Relaxed structures from a DFT study of N on O's site near the interface of Al2O3 on Al0.25Ga0.75N(0001)

They can include metastable forms and reference structures, such as a clean host or a free molecule. Learned potentials proposed many of the starting structures, and made any amorphous part.

A periodic cell (Al71Ga56H4N76O78, charge +2, net moment 1 μB), relaxed in r2SCAN:
285
Lattice="11.4785 0 0 -0.4415 11.47 0 -0.3357 -0.4538 23.5157" pbc="T T T"
N 3.485 0.885 0.022
N 5.572 3.178 0.042
N 2.522 4.002 0.134
N 10.94 4.797 0.124
N 7.833 5.494 0.068
N 0.796 10.091 0.066
N 0.35 1.681 0.201
N 8.713 2.396 0.157
N 4.705 6.291 0.205
N 6.91 8.591 0.189
N 6.529 0.159 0.321
N 1.727 7.08 0.281
N 10.031 7.844 0.333
N 3.936 9.326 0.258
N 9.108 10.918 0.344
Al 5.169 1.455 0.73
Ga 2.175 2.178 0.726
Ga 10.468 3.002 0.749
Ga 7.342 3.718 0.692
Ga 4.318 4.463 0.771
Ga 1.212 5.255 0.81
Ga 9.559 6 0.815
Ga 6.531 6.761 0.786
Ga 2.558 10.623 0.766
Ga 10.951 11.338 0.814
Al 8.274 0.716 0.887
Al 3.478 7.57 0.851
Ga 0.347 8.351 0.853
Ga 8.655 9.089 0.908
Al 5.655 9.833 0.864
N 5.166 1.382 2.676
N 2.148 2.159 2.702
N 10.509 2.96 2.705
N 7.391 3.719 2.694
N 4.311 4.483 2.733
N 6.515 6.791 2.747
N 3.392 7.551 2.742
N 2.547 10.659 2.728
N 8.232 0.672 2.767
N 1.232 5.296 2.762
N 9.602 6.006 2.773
N 0.385 8.298 2.797
N 8.713 9.081 2.827
N 5.653 9.881 2.754
N 10.942 11.361 2.757
Al 6.495 0.172 3.341
Al 3.438 0.922 3.335
Ga 0.361 1.689 3.347
Ga 8.73 2.464 3.346
Ga 5.632 3.18 3.314
Ga 2.541 3.965 3.334
Ga 3.863 9.356 3.349
Ga 10.944 4.735 3.371
Ga 7.822 5.493 3.36
Ga 4.746 6.274 3.355
Al 1.674 7.035 3.371
Ga 10.061 7.8 3.38
Ga 6.942 8.57 3.411
Ga 0.803 10.106 3.393
Ga 9.156 10.882 3.392
N 6.516 0.156 5.249
N 3.404 0.88 5.257
N 0.314 1.706 5.31
N 8.783 2.455 5.311
N 5.642 3.191 5.279
N 2.542 3.959 5.292
N 10.928 4.687 5.337
N 7.806 5.528 5.328
N 4.794 6.299 5.328
N 1.661 7.021 5.273
N 10.029 7.825 5.341
N 3.841 9.374 5.31
N 0.826 10.111 5.344
N 6.983 8.545 5.376
N 9.169 10.82 5.355
Ga 11.391 -0.097 5.945
Ga 8.28 0.663 5.915
Ga 5.173 1.407 5.897
Ga 2.099 2.175 5.932
Al 10.504 2.937 5.93
Ga 7.413 3.705 5.895
Ga 4.317 4.48 5.871
Ga 1.225 5.236 5.931
Ga 9.612 6.006 5.898
Al 6.528 6.792 5.913
Ga 3.421 7.569 5.901
Ga 0.346 8.313 5.92
Al 8.729 9.07 5.929
Ga 5.63 9.851 5.921
Al 2.549 10.618 5.923
N 10.503 2.878 7.847
N 4.275 4.46 7.824
N 6.536 6.788 7.838
N 2.571 10.587 7.832
N -0.051 -0.07 7.911
N 8.279 0.681 7.884
N 5.165 1.414 7.858
N 2.067 2.208 7.919
N 7.442 3.66 7.861
N 1.264 5.202 7.917
N 9.632 5.982 7.853
N 3.425 7.606 7.865
N 0.347 8.297 7.877
N 8.743 9.075 7.851
N 5.59 9.848 7.899
Al 8.76 2.416 8.446
Ga 5.632 3.201 8.423
Ga 7.864 5.465 8.399
Ga 4.723 6.264 8.354
Ga 6.962 8.612 8.44
Ga 6.504 0.173 8.515
Ga 3.399 0.903 8.506
Al 0.343 1.672 8.518
Al 2.578 3.944 8.47
Ga 10.93 4.683 8.471
Ga 1.67 7.029 8.484
Ga 10.068 7.765 8.475
Al 3.848 9.356 8.476
Ga 0.809 10.075 8.521
Ga 9.202 10.881 8.471
N 8.795 2.431 10.339
N 4.75 6.248 10.301
N 5.618 3.233 10.37
N 2.671 3.964 10.394
N 7.829 5.478 10.387
N 10.068 7.718 10.434
N 3.842 9.38 10.382
N 9.224 10.877 10.419
N 6.463 0.166 10.495
N 3.375 0.874 10.486
N 0.322 1.673 10.472
N 10.903 4.656 10.452
N 1.686 7.004 10.466
N 6.936 8.635 10.52
N 0.843 10.023 10.497
Ga 6.508 6.789 10.66
Ga 7.418 3.652 10.897
Ga 1.251 5.179 10.889
Ga 5.123 1.49 11.041
Al 10.478 2.901 11.031
Al 4.405 4.526 10.969
Ga 3.472 7.564 10.952
Ga 8.809 9.109 10.951
Ga -0.041 -0.164 11.139
Ga 8.29 0.656 11.065
Ga 2.094 2.215 11.065
Ga 9.579 5.944 11.079
Ga 0.348 8.236 11.126
Al 5.547 9.894 11.053
Al 2.54 10.59 11.115
H 8.353 0.648 12.6
O 7.384 3.331 12.74
O 4.867 4.776 12.704
O 1.181 5.016 12.726
O 3.864 7.338 12.757
O 9.336 9.066 12.757
O 5.163 9.91 12.775
O 4.74 2.054 12.887
O 10.431 2.964 12.861
O 9.035 6.033 12.926
O 2.551 10.837 12.899
O 1.874 2.451 12.993
O -0.176 10.896 12.969
O 0.279 7.918 13.071
Al 8.714 7.645 13.466
Al 5.76 3.397 13.591
N 6.878 8.045 13.553
Al 8.808 2.815 13.722
Al 0.509 3.596 13.68
Al 0.826 6.382 13.808
Al 4.947 8.344 13.765
Al 3.978 5.867 13.864
Al 10.792 9.404 13.897
Al 4.069 10.855 13.895
Al 3.322 2.292 14.001
Al 1.634 -0.163 14.17
O 8.698 1.27 14.623
O -0.402 5.315 14.57
O 2.39 6.192 14.682
O 4.08 3.774 14.803
O 6.816 8.736 14.801
O 5.591 0.377 14.867
O 3.169 0.753 14.949
Al 9.275 5.623 14.871
O 5.07 6.815 14.894
O 4.035 9.376 14.918
O 9.584 7.524 14.995
O 0.46 0.867 15.081
O 6.607 2.905 15.104
O 8.975 3.893 15.058
O 0.776 9.76 15.096
O 9.533 10.207 15.082
Al 10.191 0.478 15.274
O 0.901 3.391 15.411
Al 7.075 1.087 15.462
O 7.464 5.805 15.52
Al 8.106 9.573 15.894
Al 6.47 7.189 16.047
Al 7.441 4.101 16.215
Al -0.112 4.75 16.33
Al 4.574 0.796 16.395
Al 2.301 6.399 16.449
O 7.329 11.014 16.444
Al 0.563 1.97 16.579
Al 4.317 3.945 16.591
Al 3.973 9.075 16.638
O 10.317 1.298 16.796
O 9.709 5.652 16.789
O 0.658 6.221 16.827
O 2.459 8.139 16.755
Al 0.958 9.18 16.759
Al 9.667 7.434 16.942
O 7.969 8.128 16.905
O 6.204 1.355 17.07
O 3.836 2.318 17.088
O 5.899 4.465 17.248
O 5.277 7.953 17.215
O 3.221 5.167 17.299
O 10.76 8.825 17.255
O 3.96 10.718 17.33
O -0.204 3.431 17.55
O 8.463 3.689 17.675
Al 7.196 0.292 17.973
O 1.541 1.35 17.983
Al 9.611 2.396 17.971
O 1.538 9.847 18.345
Al 9.053 5.23 18.569
O 8.502 1.128 18.686
Al 3.26 2.257 18.789
O 9.711 7.103 18.814
Al 5.049 7.597 18.96
Al 10.281 9.258 18.957
Al 1.526 -0.05 19.111
Al 5.866 4.559 19.091
O 5.908 10.717 19.11
O 2.097 3.613 19.194
O 3.724 8.763 19.219
O 8.67 10.022 19.169
O -0.635 10.958 19.176
Al 2.904 5.243 19.266
O 4.625 5.935 19.309
O 1.663 6.578 19.333
Al 4.093 10.607 19.256
Al 0.277 3.395 19.351
O 3.395 0.555 19.476
O 10.576 2.082 19.489
O 4.768 3.192 19.521
O 10.629 4.856 19.479
Al 1.923 8.389 19.502
Al 9.858 0.422 19.593
O 7.515 5.13 19.577
Al -0.203 6.585 19.689
Al 7.113 9.606 19.737
O 6.492 8.016 19.795
O 0.095 8.438 19.917
O 1.573 -0.33 21.02
O 6.699 1.994 21.214
O 0.541 3.557 21.221
O 3.021 5.055 21.179
O 3.969 10.536 21.194
O 9.29 0.528 21.305
O 2.031 8.599 21.323
O 3.391 2.217 21.444
Al 5.21 2.847 21.427
O 5.775 4.681 21.403
O 10.797 6.296 21.449
O 8.923 3.769 21.472
Al 7.578 5.048 21.523
O 7.239 9.671 21.501
Al 3.168 0.392 21.566
O 8.007 6.845 21.603
O 4.804 7.569 21.581
O 10.018 9.203 21.617
Al 0.463 9.531 21.636
Al 10.578 4.472 21.733
Al 8.315 2.04 21.778
Al 2.228 3.567 21.773
Al 6.613 7.992 21.763
Al 4.453 5.819 21.855
Al 3.648 8.926 21.913
Al 9.614 7.466 22.024
Al 8.744 10.397 22.045
H 0.009 1.2 22.695
H 6.223 -0.312 22.81
H 1.358 6.646 22.776

A periodic cell (Al71Ga56H4N76O78, charge +2, net moment 1 μB), relaxed in r2SCAN:
285
Lattice="11.4785 0 0 -0.4415 11.47 0 -0.3357 -0.4538 23.5157" pbc="T T T"
N 3.479 0.889 0.019
N 5.57 3.178 0.058
N 2.519 4.003 0.123
N 10.935 4.796 0.11
N 7.832 5.496 0.071
N 0.792 10.092 0.064
N 0.343 1.684 0.198
N 8.706 2.402 0.16
N 4.701 6.295 0.203
N 6.909 8.594 0.187
N 6.523 0.163 0.32
N 1.724 7.083 0.277
N 10.028 7.846 0.331
N 3.936 9.331 0.256
N 9.102 10.925 0.336
Al 5.161 1.452 0.731
Ga 2.168 2.179 0.72
Ga 10.462 3.007 0.747
Ga 7.336 3.725 0.694
Ga 4.306 4.477 0.763
Ga 1.204 5.26 0.8
Ga 9.558 6.005 0.809
Ga 6.528 6.769 0.78
Al 3.473 7.578 0.845
Ga 2.553 10.625 0.759
Ga 10.945 11.338 0.808
Al 8.268 0.718 0.885
Ga 0.342 8.355 0.851
Ga 8.653 9.095 0.901
Al 5.653 9.836 0.861
N 5.16 1.382 2.678
N 2.14 2.16 2.698
N 10.503 2.963 2.704
N 7.387 3.719 2.695
N 4.306 4.484 2.723
N 6.515 6.791 2.738
N 3.389 7.552 2.735
N 5.651 9.882 2.75
N 2.541 10.66 2.723
N 8.228 0.674 2.766
N 1.229 5.298 2.753
N 9.603 6.008 2.766
N 0.383 8.3 2.794
N 8.713 9.083 2.82
N 10.938 11.364 2.753
Al 6.491 0.171 3.346
Al 3.431 0.921 3.338
Ga 5.625 3.177 3.318
Ga 2.533 3.962 3.337
Ga 0.355 1.688 3.355
Ga 8.726 2.462 3.357
Ga 10.943 4.735 3.38
Ga 7.824 5.494 3.361
Ga 4.744 6.276 3.352
Al 1.673 7.037 3.375
Ga 10.061 7.802 3.384
Ga 6.943 8.572 3.409
Ga 3.861 9.357 3.35
Ga 0.8 10.107 3.398
Ga 9.155 10.883 3.397
N 6.512 0.16 5.248
N 3.396 0.883 5.254
N 0.304 1.707 5.312
N 8.778 2.458 5.314
N 5.636 3.194 5.274
N 2.533 3.962 5.288
N 10.923 4.69 5.338
N 7.806 5.528 5.315
N 4.787 6.299 5.311
N 1.656 7.023 5.274
N 10.027 7.827 5.337
N 3.835 9.375 5.303
N 0.818 10.113 5.345
N 6.981 8.546 5.362
N 9.163 10.822 5.351
Ga 8.276 0.663 5.928
Ga 5.166 1.411 5.904
Ga 2.089 2.177 5.944
Al 10.498 2.943 5.95
Ga 7.406 3.713 5.909
Ga 4.309 4.489 5.88
Ga 9.604 6.014 5.916
Al 6.522 6.793 5.911
Ga 3.417 7.572 5.912
Ga 0.339 8.316 5.94
Al 8.723 9.071 5.939
Ga 5.627 9.851 5.923
Al 2.543 10.619 5.929
Ga 11.38 -0.096 5.962
Ga 1.215 5.244 5.95
N 4.262 4.464 7.819
N 6.528 6.783 7.805
N 8.74 9.074 7.845
N 2.563 10.588 7.829
N -0.064 -0.07 7.921
N 8.281 0.682 7.887
N 5.158 1.419 7.854
N 2.053 2.208 7.92
N 10.495 2.888 7.86
N 7.435 3.667 7.86
N 1.249 5.21 7.926
N 9.622 5.994 7.857
N 3.424 7.609 7.864
N 0.342 8.298 7.89
N 5.588 9.849 7.881
Ga 5.624 3.209 8.431
Ga 7.848 5.484 8.433
Ga 4.736 6.268 8.381
Ga 6.5 0.171 8.511
Ga 3.391 0.904 8.511
Al 0.328 1.671 8.541
Al 8.749 2.422 8.461
Al 2.566 3.946 8.477
Ga 10.908 4.699 8.506
Ga 1.674 7.036 8.508
Ga 10.055 7.773 8.509
Ga 6.955 8.589 8.459
Al 3.852 9.362 8.476
Ga 0.803 10.078 8.538
Ga 9.19 10.866 8.504
N 8.78 2.433 10.347
N 4.733 6.241 10.298
N 5.601 3.245 10.369
N 2.644 3.958 10.388
N 7.827 5.481 10.377
N 6.924 8.652 10.44
N 3.854 9.402 10.376
N 9.209 10.86 10.449
N 6.46 0.179 10.477
N 3.364 0.874 10.482
N 0.3 1.667 10.491
N 10.875 4.683 10.484
N 1.697 7.016 10.49
N 10.058 7.74 10.46
N 0.841 10.029 10.503
Ga 7.406 3.671 10.905
Ga 1.236 5.186 10.897
Ga 6.477 6.762 10.859
Ga 5.118 1.492 11.029
Al 10.457 2.912 11.047
Al 4.371 4.528 10.973
Ga 3.5 7.588 10.957
Ga 8.758 9.089 11.013
Al 5.577 9.896 11.027
Ga 8.279 0.66 11.075
Ga 2.078 2.209 11.067
Ga 0.339 8.244 11.148
Al 2.542 10.586 11.111
Ga -0.063 -0.189 11.179
Ga 9.531 5.993 11.153
H 8.314 0.662 12.611
O 7.348 3.359 12.745
O 4.768 4.764 12.727
O 1.188 4.998 12.73
N 6.703 7.151 12.686
O 3.983 7.491 12.755
O 9.104 9.001 12.836
O 5.321 9.918 12.776
O 4.738 2.014 12.854
O 10.411 2.976 12.871
O 2.577 10.776 12.9
O 1.868 2.421 12.99
O 8.964 6.139 13.009
O -0.237 10.766 12.992
O 0.241 7.887 13.055
Al 5.706 3.378 13.618
Al 8.771 2.849 13.748
Al 0.514 3.572 13.667
Al 8.268 7.723 13.671
Al 4.026 6.028 13.782
Al 0.845 6.381 13.792
Al 5.25 8.392 13.81
Al 4.122 10.814 13.872
Al 3.32 2.193 13.984
Al 10.63 9.25 13.952
Al 1.153 11.182 14.18
O 8.704 1.285 14.627
O -0.382 5.349 14.566
O 2.448 6.22 14.63
O 5.582 0.412 14.846
O 4.142 3.579 14.824
Al 9.322 5.692 14.837
O 6.971 8.611 14.752
O 5.166 6.819 14.862
O 4.189 9.364 14.917
O 3.151 0.674 14.957
O 9.598 7.598 15.002
O 0.466 0.817 15.082
O 6.683 2.921 15.087
O 9.015 3.95 15.057
O 0.744 9.666 15.111
O 9.489 10.207 15.131
Al 10.187 0.464 15.27
O 0.871 3.375 15.401
Al 7.07 1.108 15.461
O 7.522 5.863 15.535
Al 8.012 9.59 15.879
Al 6.54 7.263 16.037
Al 7.485 4.14 16.19
Al -0.107 4.756 16.321
Al 4.55 0.782 16.375
Al 2.357 6.386 16.408
O 7.283 11.047 16.451
Al 0.561 1.955 16.567
Al 4.336 3.889 16.575
Al 4.01 9.073 16.619
O 2.506 8.129 16.743
O 10.317 1.306 16.79
O 9.749 5.695 16.808
O 0.724 6.197 16.8
Al 0.976 9.133 16.771
Al 9.655 7.478 16.935
O 7.984 8.182 16.976
O 6.168 1.383 17.062
O 3.808 2.287 17.107
O 5.916 4.446 17.216
O 5.299 7.952 17.211
O 3.254 5.141 17.274
O 10.792 8.805 17.3
O 3.961 10.707 17.33
O -0.197 3.439 17.553
O 8.482 3.717 17.669
Al 7.163 0.329 17.971
O 1.527 1.35 18.003
Al 9.612 2.407 17.962
O 1.556 9.83 18.356
Al 9.068 5.255 18.563
O 8.486 1.146 18.684
Al 3.237 2.241 18.785
O 9.713 7.115 18.852
Al 5.061 7.593 18.946
Al 5.875 4.559 19.038
Al 10.277 9.25 18.976
Al 1.521 -0.065 19.11
O 5.902 10.734 19.114
O 2.101 3.614 19.204
Al 2.909 5.244 19.24
O 3.737 8.753 19.241
O 8.676 10.042 19.207
Al 4.088 10.599 19.245
O -0.635 10.954 19.184
Al 0.277 3.386 19.341
O 4.635 5.93 19.298
O 1.664 6.578 19.334
O 3.391 0.549 19.488
O 10.566 2.083 19.486
O 4.782 3.194 19.513
O 10.628 4.854 19.507
Al 1.934 8.384 19.513
Al 9.847 0.42 19.581
O 7.51 5.133 19.571
Al -0.198 6.592 19.701
Al 7.105 9.618 19.729
O 6.492 8.024 19.799
O 0.104 8.446 19.948
O 1.573 -0.336 21.026
O 6.678 1.985 21.248
O 0.536 3.542 21.221
O 3.023 5.058 21.172
O 3.974 10.538 21.199
O 9.282 0.54 21.304
O 2.038 8.592 21.336
O 3.396 2.222 21.442
Al 5.192 2.865 21.377
O 5.771 4.678 21.423
O 8.909 3.769 21.47
Al 7.569 5.052 21.505
O 10.804 6.301 21.462
O 7.225 9.681 21.501
Al 3.17 0.39 21.552
O 8.002 6.844 21.606
O 4.809 7.566 21.59
O 10.008 9.204 21.624
Al 0.462 9.523 21.627
Al 10.572 4.473 21.699
Al 8.313 2.043 21.774
Al 2.225 3.57 21.752
Al 4.451 5.822 21.847
Al 6.611 7.998 21.751
Al 3.656 8.927 21.906
Al 9.611 7.468 22.018
Al 8.735 10.402 22.031
H 0 1.206 22.691
H 6.216 -0.311 22.809
H 1.352 6.652 22.771

A periodic cell (Al71Ga56H4N76O78, charge +3), relaxed in r2SCAN:
285
Lattice="11.4785 0 0 -0.4415 11.47 0 -0.3357 -0.4538 23.5157" pbc="T T T"
N 3.485 0.891 0.024
N 5.572 3.179 0.047
N 2.52 4.006 0.135
N 10.941 4.798 0.128
N 7.83 5.497 0.075
N 0.799 10.091 0.063
N 0.348 1.682 0.203
N 8.712 2.399 0.158
N 4.706 6.293 0.21
N 6.911 8.593 0.201
N 6.526 0.159 0.333
N 1.725 7.08 0.284
N 10.029 7.847 0.341
N 3.937 9.331 0.264
N 9.107 10.92 0.348
Al 5.168 1.459 0.73
Ga 2.173 2.181 0.724
Ga 10.466 3.003 0.749
Ga 7.339 3.718 0.688
Ga 4.317 4.462 0.768
Ga 1.211 5.255 0.815
Ga 9.559 5.999 0.811
Ga 6.53 6.763 0.788
Al 3.475 7.572 0.847
Ga 2.556 10.627 0.762
Ga 10.953 11.337 0.808
Al 8.274 0.719 0.886
Ga 0.348 8.352 0.851
Ga 8.654 9.091 0.913
Al 5.655 9.832 0.872
N 5.16 1.38 2.683
N 2.143 2.155 2.706
N 10.505 2.955 2.711
N 7.386 3.709 2.697
N 4.304 4.475 2.736
N 3.386 7.546 2.742
N 2.541 10.654 2.73
N 8.229 0.669 2.772
N 1.228 5.29 2.772
N 9.601 5.997 2.771
N 6.511 6.785 2.764
N 0.385 8.292 2.801
N 8.709 9.073 2.846
N 5.65 9.873 2.773
N 10.942 11.356 2.757
Al 6.491 0.173 3.334
Al 3.43 0.917 3.334
Ga 0.357 1.684 3.346
Ga 8.727 2.461 3.348
Ga 5.627 3.178 3.317
Ga 2.535 3.959 3.338
Ga 7.826 5.477 3.348
Ga 4.732 6.264 3.345
Ga 3.85 9.348 3.343
Ga 10.94 4.729 3.375
Al 1.672 7.028 3.376
Ga 10.066 7.783 3.373
Ga 6.939 8.561 3.412
Ga 0.799 10.099 3.393
Ga 9.158 10.882 3.381
N 6.51 0.155 5.249
N 3.394 0.866 5.261
N 0.305 1.695 5.316
N 8.778 2.443 5.322
N 5.635 3.187 5.293
N 2.53 3.947 5.305
N 10.918 4.678 5.349
N 7.809 5.499 5.317
N 4.775 6.28 5.32
N 1.663 7.008 5.286
N 10.035 7.795 5.342
N 3.825 9.359 5.316
N 6.978 8.527 5.438
N 0.818 10.097 5.352
N 9.169 10.813 5.35
Ga 11.389 -0.105 5.945
Ga 8.279 0.651 5.906
Ga 5.156 1.404 5.891
Ga 2.088 2.161 5.933
Al 10.501 2.929 5.939
Ga 7.411 3.69 5.91
Ga 4.3 4.471 5.882
Ga 1.211 5.224 5.94
Ga 9.597 5.983 5.917
Al 6.511 6.724 5.866
Ga 3.42 7.551 5.919
Ga 0.347 8.297 5.925
Al 8.768 9.06 5.886
Ga 5.594 9.868 5.879
Al 2.536 10.606 5.929
N 4.257 4.456 7.845
N 6.522 6.72 7.801
N 8.763 9.045 7.84
N 2.565 10.566 7.844
N -0.066 -0.092 7.919
N 8.276 0.654 7.876
N 5.149 1.394 7.853
N 2.052 2.185 7.925
N 10.499 2.867 7.862
N 7.438 3.645 7.887
N 1.238 5.189 7.934
N 9.593 5.957 7.886
N 3.437 7.591 7.893
N 0.339 8.275 7.887
N 5.588 9.834 7.917
Ga 6.956 8.542 8.015
Al 8.761 2.387 8.441
Ga 5.618 3.185 8.404
Ga 4.74 6.254 8.413
Ga 6.503 0.178 8.505
Ga 3.383 0.885 8.51
Al 0.329 1.649 8.526
Al 2.549 3.925 8.463
Ga 10.904 4.674 8.506
Ga 7.83 5.453 8.485
Ga 1.671 7.012 8.493
Ga 10.071 7.721 8.491
Al 3.843 9.342 8.501
Ga 0.797 10.054 8.526
Ga 9.189 10.856 8.47
N 8.817 2.347 10.336
N 4.727 6.201 10.338
N 5.599 3.231 10.354
N 2.613 3.924 10.395
N 3.846 9.398 10.409
N 9.193 10.815 10.416
N 6.447 0.243 10.473
N 3.351 0.857 10.501
N 0.295 1.636 10.484
N 10.866 4.658 10.506
N 7.809 5.38 10.469
N 1.695 6.994 10.467
N 10.073 7.664 10.454
N 0.82 10.001 10.502
Ga 7.435 3.516 10.873
Al 4.321 4.462 10.917
Ga 1.225 5.18 10.906
Ga 5.077 1.521 11.041
Al 10.472 2.881 11.047
Ga 3.481 7.563 10.972
Ga 8.925 9.061 11.013
Ga 8.288 0.606 11.091
Ga 2.055 2.182 11.083
Al 2.496 10.579 11.144
Ga -0.064 -0.195 11.164
Ga 9.52 5.943 11.194
Ga 0.368 8.211 11.155
N 6.859 8.797 11.246
Al 5.417 10.115 11.16
Ga 6.341 6.134 11.361
N 6.395 7.949 12.06
H 8.333 0.541 12.622
O 5.093 4.925 12.626
O 7.394 3.28 12.731
O 1.244 5.033 12.743
O 3.822 7.428 12.778
O 9.232 9.008 12.819
O 4.693 2.171 12.852
O 10.424 2.971 12.868
O 5.11 10.118 12.851
O 2.482 10.82 12.919
O 1.85 2.463 12.99
O 8.817 6.165 13.018
O -0.256 10.824 12.979
O 0.28 7.903 13.065
Al 5.784 3.424 13.603
Al 8.816 2.828 13.747
Al 0.503 3.626 13.683
Al 8.458 7.762 13.713
Al 5.091 8.455 13.699
Al 0.864 6.399 13.829
Al 4.012 5.966 13.853
Al 3.293 2.326 14.01
Al 10.72 9.309 13.964
Al 3.973 10.919 13.988
Al 1.559 -0.193 14.158
O -0.399 5.308 14.517
O 8.679 1.286 14.628
O 7.047 8.558 14.559
O 4.116 3.876 14.721
O 2.438 6.231 14.689
O 5.21 6.881 14.74
O 5.535 0.499 14.876
O 3.137 0.754 14.922
Al 9.301 5.666 14.858
O 4.143 9.398 14.942
O 9.696 7.581 15.004
O 0.432 0.881 15.056
O 6.62 2.958 15.113
O 8.993 3.929 15.053
O 0.742 9.746 15.107
O 9.488 10.222 15.101
Al 10.172 0.481 15.278
O 0.925 3.409 15.403
Al 7.053 1.134 15.475
O 7.508 5.851 15.508
Al 7.997 9.604 15.809
Al 6.53 7.268 15.953
Al 7.466 4.153 16.216
Al -0.111 4.773 16.319
Al 4.584 0.846 16.428
O 7.242 11.034 16.409
Al 2.315 6.439 16.452
Al 0.559 1.986 16.567
Al 4.338 4.004 16.554
O 2.476 8.176 16.747
Al 3.998 9.101 16.652
O 10.314 1.324 16.787
O 9.726 5.694 16.776
O 0.662 6.26 16.752
Al 0.965 9.197 16.774
Al 9.675 7.489 16.932
O 7.975 8.184 16.867
O 3.823 2.38 17.034
O 6.202 1.412 17.098
O 5.913 4.505 17.227
O 5.3 7.948 17.159
O 3.236 5.202 17.28
O 10.782 8.851 17.284
O 3.968 10.755 17.329
O -0.198 3.454 17.535
O 8.476 3.724 17.67
Al 7.186 0.314 17.973
O 1.556 1.366 17.959
Al 9.612 2.419 17.967
O 1.557 9.869 18.354
Al 9.06 5.269 18.565
O 8.509 1.14 18.667
Al 3.254 2.289 18.756
O 9.707 7.13 18.813
Al 5.077 7.606 18.914
Al 10.286 9.287 18.969
Al 1.535 -0.026 19.109
Al 5.87 4.579 19.074
O 5.911 10.735 19.111
O 2.096 3.64 19.174
O 3.748 8.774 19.181
O 8.677 10.049 19.191
O -0.625 10.987 19.177
Al 0.277 3.424 19.343
Al 2.911 5.265 19.264
O 4.632 5.955 19.298
O 1.662 6.599 19.304
Al 4.095 10.626 19.256
O 3.402 0.588 19.464
O 10.577 2.107 19.48
O 4.765 3.213 19.497
O 10.636 4.885 19.466
Al 1.94 8.406 19.496
Al 9.86 0.442 19.592
O 7.516 5.146 19.573
Al -0.204 6.612 19.693
Al 7.114 9.625 19.742
O 6.497 8.033 19.784
O 0.104 8.461 19.928
O 1.583 -0.318 21.019
O 6.701 2.01 21.207
O 0.545 3.578 21.213
O 3.02 5.074 21.174
O 3.967 10.548 21.186
O 9.291 0.544 21.305
O 2.049 8.607 21.315
O 3.397 2.236 21.446
Al 5.209 2.86 21.411
O 5.772 4.689 21.402
O 8.925 3.782 21.473
Al 7.576 5.056 21.515
O 10.797 6.309 21.452
O 7.233 9.682 21.508
Al 3.171 0.41 21.564
O 8.004 6.854 21.609
O 4.812 7.58 21.59
O 10.016 9.213 21.622
Al 0.471 9.537 21.627
Al 10.58 4.483 21.736
Al 8.315 2.052 21.776
Al 2.23 3.583 21.772
Al 6.613 8.001 21.762
Al 4.455 5.832 21.855
Al 3.658 8.938 21.916
Al 9.612 7.477 22.028
Al 8.743 10.408 22.043
H 0.007 1.203 22.697
H 6.222 -0.318 22.822
H 1.353 6.641 22.778
